{"formula": "Si(100)-(2×1):H with one H bonded to each Si of every dimer", "case": "gain peak (mostly the C-H stretch of CH2 bonded to C and N) in the infrared difference spectrum (after less before, reacting groups only, field normal to the surface, 20 cm-1 line width) of the step Si-H* + Hf(NEtMe)4 → Si-NEtMe* + HfH(NEtMe)3, in-plane cell area of 1.2 nm²", "xc": "r²SCAN+rVV10", "remark": "the product may have lower forms", "harmonic wavenumber [cm⁻¹]": 2994}
{"formula": "wurtzite AlN", "sg": "P63mc, no. 186", "case": "H–Ga complex (H(i)–Ga(Al)), charge +1, Cs symmetry, local vibrational mode: the only one, mainly a stretch of N-H", "xc": "PBEsol at r²SCAN's lattice", "remark": "the structure may be metastable in r2SCAN", "harmonic wavenumber [cm⁻¹]": 3474}
{"formula": "β-Si3N4(0001) with 6.0 NH2 and 6.0 NH per nm²", "case": "band of the bend of CH bonded to two C and Hf (the 2nd highest in wavenumber of 5 such; 3 modes per cell) at the reacting site after the step N-H* + Hf(MeCp)2Me(OMe) → N-Hf(MeCp)2(OMe)* + CH4, 1.5 nm² cell", "xc": "r²SCAN+rVV10", "remark": "such values missed their lab check in r2SCAN+rVV10; the product may have lower forms", "mean harmonic wavenumber weighted by IR intensity [cm⁻¹]": 1260, "harmonic freq. (deuterated, H → D) [cm⁻¹]": 1045}
{"formula": "α-cristobalite SiO2(101) with 4.9 single silanols per nm²", "case": "band of the O-H stretch of hydrogen-bonded OH bonded to Si (the lower in wavenumber of 2 such; one mode per cell) at the reacting site after the step O-H* + SiMe2(NMe2)2 → O-SiMe2(NMe2)* + HNMe2, 1.6 nm² cell", "xc": "r²SCAN+rVV10", "remark": "such values missed their lab check in r2SCAN+rVV10; the product may have lower forms", "harmonic wavenumber [cm⁻¹]": 2454, "harmonic freq. (deuterated, H → D) [cm⁻¹]": 1811}